DFT results

Si-Si bond cleavage in Si(SiH3)2(OH)-SiH3 (a cluster model of silicon) by HF in aqueous solution, no further explicit waters, etchant at 1 mol/L, direct path with no adduct / r²SCAN-D4/SMD//B3LYP-D4 (remark: this method missed its lab check) / largest free energy barrier at 25 °C measured from the reactants or any preceding minimum: 146.3 kJ/mol / base-10 logarithm of the per-bond Eyring rate in s⁻¹ at 25 °C and an etchant concentration of 1 mol L⁻¹: -12.8
aqueous silicon–hydrogen bond oxidation in the Si(SiH3)F2–H cluster model of Si with HO2⁻ as the oxidant, 3 additional explicit water molecules, 1 M etchant, stepwise oxidation / r²SCAN-D4/SMD//B3LYP-D4 (remark: this method missed its lab check) / largest free energy barrier at 25 °C measured from the reactants or any preceding minimum: 20.1 kJ/mol / base-10 logarithm of the per-bond Eyring rate in s⁻¹ at 25 °C and an etchant concentration of 1 mol L⁻¹: 9.3
Ge–H bond oxidation in GeH(GeH3)2-H (germanium cluster model) by aqueous H2O2, oxidation in a single elementary step, 1 molar etchant, 4 more waters included explicitly / ωB97M-V/SMD//B3LYP-D4 (remark: this method missed its lab check; B3LYP-D4 and ωB97M-V disagree, so the saddle may be misplaced; probably too high, as this functional overestimates saddles with a long O-O bond; ωB97M-V's barriers for Ge and SiGe are far above those from measured etch rates) / largest free energy barrier at 25 °C measured from the reactants or any preceding minimum: 157.9 kJ/mol / base-10 logarithm of the per-bond Eyring rate in s⁻¹ at 25 °C and an etchant concentration of 1 mol L⁻¹: -14.9 / log_10 of the per-bond second-order Eyring rate constant (M⁻¹ s⁻¹) at 25 °C in the dilute limit: -14.9
the aqueous cleavage of the B-O bond of B(OH)2-OSi(OH)3 (a cluster model of borosilicate glass) by water (helped by H2PO4⁻), 3 further explicit waters, etchant at 1 mol/L, an alternative to the lowest path found, associative path / ωB97M-V/C-PCM//B3LYP-D4 (remark: this method missed its lab check) / largest free energy barrier at 25 °C measured from the reactants or any preceding minimum: 28.1 kJ/mol
aqueous GeH(GeH3)2–H + H2O reaction (Ge–H cleavage, germanium cluster model), no further explicit waters, etchant at 1 mol/L, direct path with no adduct / DLPNO-CCSD(T)/CBS//B3LYP-D4 plus ωB97M-V/SMD solvation (remark: this method missed its lab check; ωB97M-V's barriers for Ge and SiGe are far above those from measured etch rates) / largest free energy barrier at 25 °C measured from the reactants or any preceding minimum: 229.9 kJ/mol / log10 of the pseudo-first-order Eyring rate constant per bond in s⁻¹ at 25 °C in pure water: -27.5
aqueous Si-N bond scission in Si(NH2)3-NHSiF3 (a cluster representing silicon nitride) by HF in the presence of H3O⁺, 3 extra explicit H2O, [preassociated etchant] = 1 M, associative mechanism / LC-ωPBE-D3(BJ)/SMD//B3LYP-D4 (remark: this method missed its lab check; probably overstates the barrier, as another protonated group would leave first; ωB97M-V's Si-N barriers are far below those from measured etch rates) / largest free energy barrier at 25 °C measured from the reactants or any preceding minimum: 86.1 kJ/mol / base-10 logarithm of the per-bond Eyring rate in s⁻¹ at 25 °C and a pre-associated etchant concentration of 1 mol L⁻¹: -2.3
H3PO4-assisted hydrolysis of the Si–Si bond in the silicon cluster model SiH(SiH3)(OH)-SiH3 in aqueous solution, 3 additional explicit water molecules, 1 M etchant, associative mechanism / ωB97M-V/C-PCM//B3LYP-D4 (remark: this method missed its lab check) / largest free energy barrier at 25 °C measured from the reactants or any preceding minimum: 108.8 kJ/mol / base-10 logarithm of the per-bond Eyring rate in s⁻¹ at 25 °C and an etchant concentration of 1 mol L⁻¹: -6.3
F⁻-mediated splitting of Sn(OH)3-OSn(OH)3 (SnO2 model cluster) at its Sn–O bond under aqueous conditions, 4 addl. explicit H2O, 1 M etchant, alt. path (not lowest found), ligand association at the metal first / LC-ωPBE-D3(BJ)/SMD//B3LYP-D4 (remark: this method missed its lab check; the metal has fewer neighbors than in many solids, so may react far more easily than its film; the metal may hold too few waters; ωB97M-V's barriers on metals are below measured ones; forms with a further bridge, which can be much lower, were left out) / largest free energy barrier at 25 °C measured from the reactants or any preceding minimum: 54.8 kJ/mol
attack of aqueous F⁻ that breaks the Si–Si bond of the SiGe cluster model SiH2(OH)-Si(SiH3)(GeH3)2, 3 additional explicit water molecules, 1 M etchant, associative mechanism / ωB97M-V/SMD//B3LYP-D4 (remark: this method missed its lab check) / largest free energy barrier at 25 °C measured from the reactants or any preceding minimum: 48.8 kJ/mol / base-10 logarithm of the per-bond Eyring rate in s⁻¹ at 25 °C and an etchant concentration of 1 mol L⁻¹: 4.2 / log_10 of the per-bond second-order Eyring rate constant (M⁻¹ s⁻¹) at 25 °C in the dilute limit: 4.2
Si-Si bond cleavage in Si(OH)3-SiH2OH (a cluster model of silicon) by HF in aqueous solution, 3 additional explicit water molecules, 1 M etchant, associative mechanism / r²SCAN-D4/SMD//B3LYP-D4 (remark: this method missed its lab check) / largest free energy barrier at 25 °C measured from the reactants or any preceding minimum: 75.8 kJ/mol / base-10 logarithm of the per-bond Eyring rate in s⁻¹ at 25 °C and an etchant concentration of 1 mol L⁻¹: -0.5
Si–Si bond-breaking reaction between liquid water and an edge SiHF-Si unit of the H-saturated Si10 cage representing a silicon (100) facet, associative pathway in pure water, 3 extra explicit H2O / LC-ωPBE-D3(BJ)/SMD//B3LYP-D4 (remark: this method missed its lab check) / largest free energy barrier at 25 °C measured from the reactants or any preceding minimum: 91.5 kJ/mol / log10 of the pseudo-first-order Eyring rate constant per bond in s⁻¹ at 25 °C in pure water: -3.2
the aqueous cleavage of the Ge-H bond of Ge(SiH3)F2-H (a cluster model of SiGe) by F⁻, 3 further explicit waters, etchant at 1 mol/L, associative path / LC-ωPBE-D3(BJ)/SMD//B3LYP-D4 (remark: this method missed its lab check; ωB97M-V's barriers for Ge and SiGe are far above those from measured etch rates) / largest free energy barrier at 25 °C measured from the reactants or any preceding minimum: 145.7 kJ/mol / base-10 logarithm of the per-bond Eyring rate in s⁻¹ at 25 °C and an etchant concentration of 1 mol L⁻¹: -12.7
Ge-H bond cleavage in GeH(SiH3)F-H (SiGe cluster model) by aqueous OH⁻, microsolvated by 3 extra waters, 1 mol/L etchant, associative route, not the most favorable path found / LC-ωPBE-D3(BJ)/SMD//B3LYP-D4 (remark: this method missed its lab check; rough, as a constrained structure stands in for a saddle; ωB97M-V's barriers for Ge and SiGe are far above those from measured etch rates) / largest free energy barrier at 25 °C measured from the reactants or any preceding minimum: 106.4 kJ/mol
aqueous GeH(GeH3)F-H + OH⁻ reaction (Ge–H scission in a cluster model of Ge), 3 additional explicit water molecules, 1 M etchant, associative mechanism / LC-ωPBE-D3(BJ)/SMD//B3LYP-D4 (remark: this method missed its lab check; rough, as its top isn't a saddle; ωB97M-V's barriers for Ge and SiGe are far above those from measured etch rates) / largest free energy barrier at 25 °C measured from the reactants or any preceding minimum: 102.7 kJ/mol / base-10 logarithm of the per-bond Eyring rate in s⁻¹ at 25 °C and an etchant concentration of 1 mol L⁻¹: -5.2
the aqueous cleavage of the As-O bond of As(OH)2-OAs(OH)2 (a cluster model of the native oxide of a III-V compound of As) by water, 3 further explicit waters, in pure water, an alternative to the lowest path found, direct path with no adduct / r²SCAN-D4/SMD//B3LYP-D4 (remark: this method missed its lab check) / largest free energy barrier at 25 °C measured from the reactants or any preceding minimum: 76.5 kJ/mol
cleavage of the Si–O bond by HF in water for the Si(OSiH3)2F-OSiH3 cluster model of SiO2, 3 additional explicit water molecules, 1 M etchant, associative mechanism / DLPNO-CCSD(T)/CBS//B3LYP-D4 plus ωB97M-V/SMD solvation (remark: this method missed its lab check) / largest free energy barrier at 25 °C measured from the reactants or any preceding minimum: 51.4 kJ/mol / base-10 logarithm of the per-bond Eyring rate in s⁻¹ at 25 °C and an etchant concentration of 1 mol L⁻¹: 3.8
aqueous cleavage of the Si-O bond of SiF3-OSO2OH (a cluster model of SiO2 in sulfuric acid) by OH⁻, 3 additional explicit water molecules, 1 M etchant, associative mechanism / LC-ωPBE-D3(BJ)/SMD//B3LYP-D4 (remark: this method missed its lab check) / largest free energy barrier at 25 °C measured from the reactants or any preceding minimum: 25.0 kJ/mol / base-10 logarithm of the per-bond Eyring rate in s⁻¹ at 25 °C and an etchant concentration of 1 mol L⁻¹: 8.4
the aqueous cleavage of the Si-Si bond of Si(GeH3)(SiH3)(OH)-SiH3 (a cluster model of SiGe) by F⁻, 3 further explicit waters, etchant at 1 mol/L, associative path / ωB97M-V/C-PCM//B3LYP-D4 (remark: this method missed its lab check) / largest free energy barrier at 25 °C measured from the reactants or any preceding minimum: 58.1 kJ/mol / base-10 logarithm of the per-bond Eyring rate in s⁻¹ at 25 °C and an etchant concentration of 1 mol L⁻¹: 2.6
the aqueous cleavage of the Ga-O bond of Ga(OH)2(H2O)-OSi(OH)3 (a cluster model of a silicate of Ga) by water, 3 further explicit waters, in pure water, hydrolysis / ωB97M-V/C-PCM//B3LYP-D4 (remark: this method missed its lab check; rough, as its top isn't a saddle; the metal has fewer neighbors than in many solids, so may react far more easily than its film; the metal may hold too few waters; ωB97M-V's barriers on metals are below measured ones; forms with a further bridge, which can be much lower, were left out) / largest free energy barrier at 25 °C measured from the reactants or any preceding minimum: 33.4 kJ/mol / log10 of the pseudo-first-order Eyring rate constant per bond in s⁻¹ at 25 °C in pure water: 6.9
aqueous cleavage of the Si-Si bond of SiH(OSiH3)2-SiH3 (a cluster model of silicon's native oxide) by HF, microsolvated by 3 extra waters, 1 mol/L etchant, associative route, not the most favorable path found / LC-ωPBE-D3(BJ)/SMD//B3LYP-D4 (remark: this method missed its lab check) / largest free energy barrier at 25 °C measured from the reactants or any preceding minimum: 103.2 kJ/mol
the aqueous oxidation of the Si-Si bond of SiH(GeH3)2-SiH3 (a cluster model of SiGe) by HO2⁻, 3 further explicit waters, etchant at 1 mol/L, an alternative to the lowest path found, multistep oxidation / r²SCAN-D4/SMD//B3LYP-D4 (remark: this method missed its lab check) / largest free energy barrier at 25 °C measured from the reactants or any preceding minimum: 33.6 kJ/mol
neutral Si–Ge bond hydrolysis in SiH2(GeH3)–GeH3 (SiGe cluster model) in water, associative pathway in pure water, 3 extra explicit H2O / r²SCAN-D4/SMD//B3LYP-D4 (remark: this method missed its lab check; ωB97M-V's barriers for Ge and SiGe are far above those from measured etch rates) / largest free energy barrier at 25 °C measured from the reactants or any preceding minimum: 108.4 kJ/mol / log10 of the pseudo-first-order Eyring rate constant per bond in s⁻¹ at 25 °C in pure water: -6.2
the aqueous cleavage of the Si-O bond of Si(OH)F2-OSiH3 (a cluster model of SiO2) by F⁻, 2 further explicit waters, etchant at 1 mol/L, an alternative to the lowest path found, associative path / ωB97M-V/C-PCM//B3LYP-D4 (remark: this method missed its lab check) / largest free energy barrier at 25 °C measured from the reactants or any preceding minimum: 76.3 kJ/mol
Zr-N scission by OH⁻ at an oxidized Zr nitride surface (aqueous, cluster model Zr(OH)3-NHZr(OH)3), 3 extra explicit H2O, [etchant] = 1 M, hydrolysis pathway / PBE0-D3(BJ)/SMD//B3LYP-D4 (remark: this method missed its lab check; rough, as its top isn't a saddle; the metal has fewer neighbors than in many solids, so may react far more easily than its film; the metal may hold too few waters; ωB97M-V's barriers on metals are below measured ones; forms with a further bridge, which can be much lower, were left out) / largest free energy barrier at 25 °C measured from the reactants or any preceding minimum: 39.6 kJ/mol / base-10 logarithm of the per-bond Eyring rate in s⁻¹ at 25 °C and an etchant concentration of 1 mol L⁻¹: 5.9